## amorphous SiO2 with 4.1 OH per nm², tetrakis(ethylmethylamido)hafnium adsorbed on a full inhibitor layer of acetic acid (bound by AcOH + OH* → C2H3O2* + H2O; 3.4 per nm²), less one molecule per cell,, 1.45 nm² cell, gas at 10 Pa
transition-state theory on optB88-vdW//r2SCAN+rVV10 results
remark: not checked against measurements; one patch of a glass that a learned potential made; the slab has a lower form; with estimated vibrations
common logarithm of the fraction of sites occupied by the intact molecule at equilibrium at 250 °C, disregarding reactions: -10.1

## amorphous Si₃N₄ with surface densities of 4.3 NH₂ and 4.3 NH per nm², MoO2Cl2 adsorbed on a full inhibitor layer of butanoic acid (bound by nPrCOOH + NH2* → C4H7O2* + NH3; 4.3 per nm²), cell footprint 1.16 nm², gas pressure set to 10 Pa
transition-state theory on r2SCAN+rVV10 results
remark: not checked against measurements; one patch of a glass that a learned potential made; the slab has a lower form; with estimated vibrations
common logarithm of the fraction of sites occupied by the intact molecule at equilibrium at 400 °C, disregarding reactions: -6.1